crystal	system	theory	remark	result
clean W(110)	reaction ZrCp(NMe2)3 → Zr(C5H5)(NMe2)2* + NMe2* (ZrCp(NMe2)3 = (cyclopentadienyl)tris(dimethylamido)zirconium) at a full inhibitor layer of butanethiol (bound by BuSH → C4H9S* + ½ H2; 6.1 per nm²), 1.48 nm² cell, gas at 10 Pa	transition-state theory on r2SCAN+rVV10	not checked against measurements; a surface atom is drawn up, over an unknown barrier; from a constrained structure, not a true saddle; with estimated vibrations	log10 of the pre-exponential factor for the reaction from the adsorbed state in s⁻¹ at 250 °C 8.5; lg(k/s⁻¹) for the reaction starting from the adsorbed state, 250 °C -85.0
clean Cu(111)	reaction [C4H9S]* + SiH3(NSi2H6) → NSi2H6* + [C4H9S]SiH3 at a full inhibitor layer of butanethiol (bound by BuSH → C4H9S* + ½ H2; 6.1 per nm²), less one molecule per cell,, 1.48 nm² cell, gas at 10 Pa	transition-state theory on r2SCAN+rVV10	not checked against measurements; an unconfirmed saddle; other bonds change too; with estimated vibrations	log10 of the pre-exponential factor for the reaction from the adsorbed state in s⁻¹ at 250 °C 10.0; lg(k/s⁻¹) for the reaction starting from the adsorbed state, 250 °C -9.2
clean Mo(110)	reaction [C12H28NSi]* + MoCl5 → Cl* + [C12H28NSi]MoCl4* at a full inhibitor layer of (dimethylamino)dimethyl(octyl)silane (bound by SiMe2(nOct)(NMe2) → SiC12H28N* + ½ H2; 2.6 per nm²), 1.54 nm² cell, gas at 10 Pa	transition-state theory on r2SCAN+rVV10	not checked against measurements; each molecule is taken to wait as the bound ion; from a constrained structure, not a true saddle; the adsorbed precursor is ionized, so this holds only at about one per cell; the top may be a constrained point on the way into the layer; with estimated vibrations	log10 of the pre-exponential factor for the reaction from the adsorbed state in s⁻¹ at 400 °C 12.2; lg(k/s⁻¹) for the reaction starting from the adsorbed state, 400 °C 0.1
amorphous SiO2 with 4.1 OH per nm²	reaction O-[C3H9Si]* + SiH2I2 → O-SiH2I* + [C3H9Si]I at a full inhibitor layer of (dimethylamino)trimethylsilane (bound by SiMe3(NMe2) + H* → SiC3H9* + C2H7N; 2.8 per nm²), less one molecule per cell,, 1.45 nm² cell, gas at 10 Pa	transition-state theory on r2SCAN+rVV10	not checked against measurements; one patch of a glass that a learned potential made; the slab has a lower form; with estimated vibrations	log10 of the pre-exponential factor for the reaction from the adsorbed state in s⁻¹ at 400 °C 12.0; lg(k/s⁻¹) for the reaction starting from the adsorbed state, 400 °C -5.2
clean Co(0001)	reaction MoO2Cl2 → MoOCl2* + O* at a full inhibitor layer of butylphosphonic acid (bound by BuPO3H2 → PC4H10O3* + ½ H2; 5.4 per nm²), less one molecule per cell,, 1.47 nm² cell, gas at 10 Pa	transition-state theory on r2SCAN+rVV10	not checked against measurements; from a constrained structure, not a true saddle; the inhibitors move aside, over an unknown barrier; the top may be a constrained point on the way into the layer; with estimated vibrations	log10 of the pre-exponential factor for the reaction from the adsorbed state in s⁻¹ at 400 °C 12.2; lg(k/s⁻¹) for the reaction starting from the adsorbed state, 400 °C 7.5
Ru(0001), with a quarter layer of O in hcp hollows (2×2)	reaction Ru(tmm)(CO)3 → Ru(tmm)(CO)2* + CO* (Ru(tmm)(CO)3 = tricarbonyl(trimethylenemethane)ruthenium) at a full inhibitor layer of (dimethylamino)trimethylsilane (bound by SiMe3(NMe2) → SiC3H9* + C2H6N*; 1.1 per nm²), 1.76 nm² cell, gas at 10 Pa	transition-state theory on r2SCAN+rVV10	not checked against measurements; a higher saddle may lie on the way; from a constrained structure, not a true saddle; the inhibitors move aside, over an unknown barrier; with estimated vibrations	log10 of the pre-exponential factor for the reaction from the adsorbed state in s⁻¹ at 250 °C 13.1; lg(k/s⁻¹) for the reaction starting from the adsorbed state, 250 °C 8.1
amorphous HfO2 surface with an OH density of 6.7 nm⁻²	reaction O-[C3H9Si]* + GaMe3 → O-GaMe2* + [C3H9Si]Me (GaMe3 = trimethylgallium) at a full inhibitor layer of (dimethylamino)trimethylsilane (bound by SiMe3(NMe2) + H* → SiC3H9* + C2H7N; 2.5 per nm²), 1.19 nm² cell, gas at 10 Pa	transition-state theory on r2SCAN+rVV10	not checked against measurements; one patch of a glass that a learned potential made; with estimated vibrations	log10 of the pre-exponential factor for the reaction from the adsorbed state in s⁻¹ at 250 °C 13.1; lg(k/s⁻¹) for the reaction starting from the adsorbed state, 250 °C -11.1
a-Si3N4 with 4.3 F/nm² and 4.3 NH/nm²	reaction Ru(EtCp)2 → Ru(EtCp)* + EtCp* (opening one of the surface's Si-N bonds; Ru(EtCp)2 = bis(ethylcyclopentadienyl)ruthenium), 1.16 nm² cell, gas at 10 Pa	transition-state theory on r2SCAN+rVV10	this method missed its lab check on sticking probabilities; crowded by its periodic images; its edge-sharing tetrahedra may be unusually reactive; one patch of a glass that a learned potential made; the slab has a lower form; with estimated vibrations	log10 of the pre-exponential factor for the reaction from the adsorbed state in s⁻¹ at 250 °C 12.9; lg(k/s⁻¹) for the reaction starting from the adsorbed state, 250 °C -14.9
amorphous WO3 with 4.1 OH per nm² (a model of tungsten's native oxide), carrying the product of O-H* + Mo(cht)(CO)3 → O-Mo(CO)3(cht·H)*	reaction Mo(CO)3(cht·H)* + H2 → Mo(CO)2(cht·H)(H2)* + CO, 1.46 nm² cell, gas at 10 Pa	transition-state theory on r2SCAN+rVV10	not checked against measurements; one patch of a glass that a learned potential made; the precursor's own reaction is doubtful; with estimated vibrations	log10 of the pre-exponential factor for the reaction from the adsorbed state in s⁻¹ at 250 °C 11.9; lg(k/s⁻¹) for the reaction starting from the adsorbed state, 250 °C -2.3
O-covered TiN(111) (1 ML O in the sites the next N layer would occupy), 1/3 of the O carrying H	reaction O-H* + Ru(PhEt)(Et-chd) → O-Ru(Et-chd)(PhEt·H)* (Ru(PhEt)(Et-chd) = (1-ethyl-1,4-cyclohexadiene)(ethylbenzene)ruthenium), 0.93 nm² cell, gas at 10 Pa	transition-state theory on r2SCAN+rVV10	this method missed its lab check on sticking probabilities; a higher saddle may lie on the way; a structure isn't fully relaxed; crowded by its periodic images; with estimated vibrations	log10 of the pre-exponential factor for the reaction from the adsorbed state in s⁻¹ at 250 °C 10.5; lg(k/s⁻¹) for the reaction starting from the adsorbed state, 250 °C -3.1